Simulation summary

Calculations on the (010) surface of Ti2WCo3Ge3 [Amm2] (20.9 Å film) with HSE yield a magnetization M of 0.41 μ_B/atom. Calculations on a substitutional Nb impurity at the Ti site (NbTi) in L12 TiPd₃ (site fraction 1/8) with WC (remark: doubtful) yield an electronic density of states near the Fermi level (within about 0.4 eV) of 1.083 states/eV per atom. Calculations on Ga substituting for Au in In2Au2Sn [P-3m1] (1 in 12) with HSE12s yield an electronic density of states near the Fermi level (within about 0.4 eV) of 0.374 states/eV per atom. With r²SCAN, we obtain for a neutral interstitial H atom (Hᵢ) in monoclinic In₆N₅As [No. 8] (supercell of 36 atoms) a greatest distance moved by any host atom of 0.606 Å. With v2-sregTM, we obtain for tetragonal V₄W₅ [No. 139] an electronic density of states near the Fermi level (within about 0.2 eV) of 0.767 states/eV per atom. With r²SCAN, we obtain for a substitutional Tl impurity at the In site (TlIn) in monoclinic Ba₃Pd₇In₂ [No. 12] (site fraction 1/6) a substitutional energy of 0.69 eV. With GGA-PBEsol, we obtain for PtCoNi6 [Pmm2] a volume of 11.1 A^3/atom. Calculations on orthorhombic CsMgZn₃P₃ [No. 25] with r²SCAN yield a directional harmonic mean hole mass ⟨1/mh*⟩⁻¹ of 0.450 m0. With HSE, we obtain for tetragonal NbCu₄ [No. 87] a theoretical band gap Eg of 0.00 eV. With r2SCAN+D3(BJ)-ATM+SOC, we obtain for rhombohedral Hf₂TiTe₆ [No. 148] a theoretical band gap Eg of 0.00 eV. Calculations on a (110)-oriented film of CrRuIrGa (thickness ~10 Å, Mo replacing the outermost Cr atoms) with v2-sregTM yield an electronic density of states near the Fermi level (within about 0.2 eV) of 0.477 states/eV per atom, a spin polarization near the Fermi level of 17.02 % and a highest spin magnetic moment among all atomic sites of 2.118 Bohr magnetons. With HSE, we obtain for tetragonal Ti₂Te(100) surface [No. 139] (d_slab = 8.7 Å) (remark: doubtful: it includes the strain energy of another functional's geometry) a surface energy γ of 1.45 J m⁻². Calculations on a neutral Ni antisite on the Co site (NiCo) (11-fold site) in trigonal Fe₂Co₂PtNi [No. 156] (supercell of 36 atoms) with r²SCAN yield an average nearest-neighbor outward relaxation at the defect site of -0.014 Å and a greatest distance moved by any host atom of 0.156 Å. With vdW-DF, we obtain for rhombohedral Ba₄Zn₂In(101̄1) surface [No. 166] (d_slab = 14.6 Å) an electronic density of states near the Fermi level (within about 0.2 eV) of 0.768 states/eV per atom. With HSE, we obtain for monoclinic CaMgCu [No. 14] an electronic density of states near the Fermi level (within about 0.4 eV) of 0.471 states/eV per atom. Calculations on rhombohedral Nb₂CSe₂ [No. 166] with r2SCAN+rVV10 yield an electronic density of states near the Fermi level (within about 0.2 eV) of 0.208 states/eV per atom. Calculations on tetragonal SrCaNb₂O₆(100) surface [No. 121] (d_slab = 5.6 Å) with HSE yield a theoretical band gap Eg of 0.00 eV. Calculations on a substitutional Ti impurity at the Zr site (TiZr) in tetragonal ZrHg [No. 123] (site fraction 1/16) with PET-OMat-S (machine-learned potential) yield a substitutional energy of 0.37 eV. Calculations on N substituting for O (site 4 of 8) in NbWV2O8 [Cm] (1 in 24) with r²SCAN yield an electronic density of states near the Fermi level (within about 0.4 eV) of 0.235 states/eV per atom, a spin polarization near the Fermi level of 79.20 %, a net spin magnetisation per cell of 13.93 Bohr magnetons and a highest spin magnetic moment among all atomic sites of 1.730 Bohr magnetons. With GGA-PBEsol, we obtain for Nb3MoRu2 [P4/mmm] an elastic stiffness constant C44 of 78.97 GPa, a polycrystalline Poisson's ratio ν (Hill average) of 0.357, a longitudinal wave speed cL in a polycrystal of 5.867 km s⁻¹, a vt (polycrystal) of 2.766 km s⁻¹ and an elastic-constant Debye temperature TD of 369.9 K. Calculations on a neutral Ni antisite on the Hf site (NiHf) in tetragonal Hf₂PdNi₃Al₂ [No. 115] (supercell of 32 atoms) with r2SCAN+rVV10 yield an electronic density of states near the Fermi level (within about 0.4 eV) of 0.601 states/eV per atom. Calculations on monoclinic RbCdSbBr₂Cl₄ [No. 5] with r²SCAN yield a volume of 34.3 A^3/atom. Calculations on trigonal AlB₂P₃ [No. 156] with PBEsol+D3(BJ) yield a theoretical E_LUMO − E_HOMO of 0.000 eV. Calculations on a substitutional Mo impurity at the Nb site (MoNb) (site 1 of 2) in monoclinic Nb₃Ni₅Sb₅ [No. 5] (site fraction 1/6) with r²SCAN yield a theoretical widest DOS gap near the Fermi level EF of 0.485 eV and a theoretical E_LUMO − E_HOMO of 0.000 eV.